At the DFT-PBEsol level, germanium at the Σ9 (221)[1-10] symmetric tilt grain boundary in fcc copper (one solute atom per 0.77 nm²) (remark: the same calculation in r2SCAN missed its lab check) shows an E_seg at the most favorable segregation site, relative to a substitutional site in bulk Cu (negative if bound) of -0.24 eV. At the DFT-PBEsol level, Al at the coincidence interface of Cu(111) with Ti-terminated TiN(111) (one solute atom per 0.66 nm², matched at 4:3 surface cells, rotated by 30°, TiN strained by -2.4% and -2.4%) (remark: not checked against measurements; an idealized interface, with no sites tried inside the TiN) shows an E_seg at the most favorable segregation site, relative to a substitutional site in bulk Cu (negative if bound) of -0.12 eV. At the DFT-PBEsol level, Ru at the Cu(111)/TaN(0001) coincidence interface with N-terminated WC-type TaN (one solute atom per 0.66 nm², matched at 4:3 surface cells, rotated by 30°, TaN strained by -0.6% and -0.6%) (remark: not checked against measurements; an idealized interface, with no sites tried inside the TaN) shows an E_seg at the most favorable segregation site, relative to a substitutional site in bulk Cu (negative if bound) of -0.31 eV. According to DFT-PBEsol, Co segregated to the coincidence interface between Cu(111) and C-terminated 3C-SiC(-1-1-1) (one solute atom per 0.72 nm², matched at 13:9 surface cells, rotated by 13.9°, SiC strained by -1.4% and -1.4%) (remark: not checked against measurements; an idealized interface, with no sites tried inside the SiC) has an E_seg at the most favorable segregation site, relative to a substitutional site in bulk Cu (negative if bound) of -0.14 eV.